Calculated properties

ScAl<sub>3</sub> (space group Pm-3m), isolated [110] nanowire with a diameter of 0.95 nm, made, 24-atom Al<sub>18</sub>Sc<sub>6</sub> repeat unit by RPBE on rescaled r2SCAN geometries (remark: this method missed its lab check on elements' work functions) => work function 3.73 eV
an adlayer of atomic Cl on Al-terminated Al3Ta(110), 1.4 nm² cell by rev-vdW-DF2 (remark: lies above a mixture of thinner and denser layers in rev-vdW-DF2) => work function at an adsorbate density of 5.7 nm⁻² 5.58 eV, q<sub>Bader</sub> per adsorbate (average, 5.7 nm⁻²) -0.83 e
pseudomorphic W on O-terminated TiN(111) (1 ML O at the next N positions), 1 ML film by r2SCAN+rVV10 (remark: an idealized termination) => work function 5.30 eV, shortest distance between the first layer and substrate O atoms 1.95 Å, mean Bader charge per first-layer atom 0.39 e, absolute Hirshfeld spin moment per atom of the top layer 0.00 μB, top-layer d-band centroid relative to the Fermi energy 0.19 eV
SiH overlayer on NiSi(010) (mixed Ni/Si termination, b < a < c), slab area 1.16 × 10⁻¹⁴ cm² per cell by rev-vdW-DF2 => work function at an adsorbate density of 0.9 nm⁻² 4.91 eV, q<sub>Bader</sub> per adsorbate (average, 0.9 nm⁻²) 0.19 e, work function at an adsorbate density of 6.9 nm⁻² 4.87 eV, q<sub>Bader</sub> per adsorbate (average, 6.9 nm⁻²) 0.19 e, work function at an adsorbate density of 13.9 nm⁻² 4.60 eV, q<sub>Bader</sub> per adsorbate (average, 13.9 nm⁻²) 0.10 e